{"formula": "RhRuSc6", "sg": "I4/mmm, tetragonal", "xc": "r2SCAN", "Weiss constant θ [K]": 428}